Q: What does r²SCAN give for the (010) surface of NbW2Mo2 (Cm) (6.8 Å film) (remark: doubtful: it includes the strain energy of another functional's geometry)?
A: The E_surf is 3.2 J/m2.

Task: estimate the revPBE+D3(BJ) result for orthorhombic ordered Ga0.5Al0.5P (010) (Pmc21, no. 26) (t_film = 6.7 Å) (remark: doubtful: it includes the strain energy of another functional's geometry).
Answer: E_surf 1.2 J/m2

Q: What does MACE-MPA-0 (machine-learned potential) give for the (11-20) surface of LiMnS2 (R-3m) (3.5 Å film) (remark: not the ground state)?
A: The E_surf is 0.3 J/m2.

Task: estimate the GGA-PBEsol result for α-gallium sesquioxide (10-11) (R-3c, no. 167) (t_film = 4.1 Å).
Answer: E_surf 1.4 J/m2

Task: estimate the GGA-PBEsol result for orthorhombic AuCu2Sn (001) (Cmcm, no. 63) (t_film = 6.6 Å).
Answer: E_surf 1.0 J/m2

Q: What does SevenNet-0 (machine-learned potential) give for the (11-20) surface of Ta2C (R-3m) (6.2 Å film)?
A: The E_surf is 3.0 J/m2.

Q: What does GGA-PBE give for trigonal Ag2LiCl2Br (11-20) (P3m1, no. 156) (t_film = 7.7 Å) (remark: doubtful: it includes the strain energy of another functional's geometry)?
A: The E_surf is 0.1 J/m2.

Q: What does GGA-PBEsol give for orthorhombic Ni2CuSn (010) (Ama2, no. 40) (t_film = 9.2 Å)?
A: The E_surf is 1.4 J/m2.

Q: What does SevenNet-l3i5 (machine-learned potential) give for FeB-type hafnium monosilicide (100) (Pnma, no. 62) (t_film = 6.8 Å)?
A: The E_surf is 2.3 J/m2.

Q: What does GGA-PBEsol give for tetragonal CoPdNi (110) (I4mm, no. 107) (t_film = 9.2 Å)?
A: The E_surf is 2.3 J/m2.

Q: What does GGA-PBEsol give for tetragonal YAgTe2 (100) (P-421m, no. 113) (t_film = 10.4 Å)?
A: The E_surf is 0.5 J/m2.

Task: estimate the GGA-PBE result for the (100) surface of CuInSe2 (Pmn21) (6.2 Å film).
Answer: E_surf 0.3 J/m2

Q: What does GGA-PBEsol give for hexagonal VMoN2 (11-20) (P-6m2, no. 187) (t_film = 5.7 Å)?
A: The E_surf is 2.4 J/m2.

Task: estimate the SevenNet-l3i5 (machine-learned potential) result for the (001) facet of geversite (platinum diantimonide) (t_film = 13.1 Å).
Answer: E_surf 0.6 J/m2

Task: estimate the GGA-PBE result for marcasite iron ditelluride (010) (t_film = 18.8 Å) (remark: doubtful).
Answer: E_surf 0.8 J/m2

Task: estimate the PBE+D3(BJ) result for monoclinic InAlO3 (100) (C2/m, no. 12) (t_film = 18.9 Å) (remark: doubtful: it includes the strain energy of another functional's geometry).
Answer: E_surf 0.7 J/m2

Q: What does PET-MAD-S 1.6 (machine-learned potential) give for chalcopyrite zinc tin antimonide (110) (t_film = 8.9 Å)?
A: The E_surf is 0.6 J/m2.

Task: estimate the GGA-PBE result for orthorhombic TiCoCu2 (110) (Pmmm, no. 47) (t_film = 6.5 Å).
Answer: E_surf 1.6 J/m2

Task: estimate the PET-OMat-S (machine-learned potential) result for the (11-20) facet of trigonal carborundum (SiC) (P3m1, no. 156) (t_film = 6.2 Å).
Answer: E_surf 2.6 J/m2
Experimentally, SiC (hexagonal, P63mc) has a mean surface energy of 3 J/m².

Q: What does GGA-PBE give for orthorhombic ordered Zr0.25Hf0.75O2 (010) (Cmmm, no. 65) (t_film = 6.9 Å)?
A: The E_surf is 0.8 J/m2.

Q: What does GGA-PBEsol give for tetragonal BaAgNiP2 (100) (I-4m2, no. 119) (t_film = 4.1 Å)?
A: The E_surf is 0.7 J/m2.

Q: What does SevenNet-0+D3(BJ) (machine-learned potential) give for orthorhombic ordered Sc0.8In0.2N (010) (Immm, no. 71) (t_film = 9.1 Å)?
A: The E_surf is 1.5 J/m2.

Q: What does GGA-PBE give for cubic Ag3Zn (111) (Pm-3m, no. 221) (t_film = 6.9 Å)?
A: The E_surf is 0.9 J/m2.

Task: estimate the PET-OMAD-S (machine-learned potential) result for tetragonal ScZr2C3 (001) (I4/mmm, no. 139) (t_film = 13.8 Å).
Answer: E_surf 1.7 J/m2

Task: estimate the revPBE result for tetragonal Ca3BN3 (110) (P4/mmm, no. 123) (t_film = 7.6 Å) (remark: doubtful: it includes the strain energy of another functional's geometry).
Answer: E_surf 0.6 J/m2

Q: What does revPBE+D3(BJ) give for wurtzite cadmium(II) telluride (11-20) (P63mc, no. 186) (t_film = 14.0 Å) (remark: doubtful: it includes the strain energy of another functional's geometry)?
A: The E_surf is 0.4 J/m2.

Task: estimate the BKS (force field) result for the (110) facet of tetragonal silicon(IV) oxide (SiO2) (I-4, no. 82) (t_film = 6.2 Å) (remark: doubtful).
Answer: E_surf 2.5 J/m2
In experiments on SiO2 (phase not stated), the mean surface energy is 0.287 J/m² (surface free energy in vacuo).

Q: What does GGA-PBE give for rhombohedral TiTaC2 (11-20) (R-3m, no. 166) (t_film = 7.7 Å) (remark: doubtful: it includes the strain energy of another functional's geometry)?
A: The E_surf is 3.6 J/m2.

Q: What does GGA-PBEsol give for tetragonal RuNiCu (110) (I4mm, no. 107) (t_film = 9.1 Å) (remark: doubtful: it includes the strain energy of another functional's geometry)?
A: The E_surf is 2.6 J/m2.

Q: What does PBE+D3 give for trigonal InAl2Sb3 (11-20) (P3m1, no. 156) (t_film = 8.9 Å) (remark: doubtful: it includes the strain energy of another functional's geometry)?
A: The E_surf is 0.6 J/m2.

Task: estimate the PET-OMAD-S (machine-learned potential) result for orthorhombic NbWMoSi6 (100) (Fmm2, no. 42) (t_film = 6.8 Å).
Answer: E_surf 2.2 J/m2

Task: estimate the PW91 result for the (11-20) surface of Ga2AlSb3 (P3m1) (4.4 Å film) (remark: doubtful: it includes the strain energy of another functional's geometry).
Answer: E_surf 0.4 J/m2